RhCl(PF₃)* dissociation into RhCl* and PF₃* on Rh(211)
functional: rev-vdW-DF2
length of the breaking Rh-P bond in the transition state: 2.86 Å
magnitude of the imaginary vibrational wavenumber at the saddle point, slab kept rigid: 96 1/cm
Bader charge on the adsorbate in the transition state (net): -0.35 e
E_ZPE(TS) − E_ZPE(IS): -0.02 eV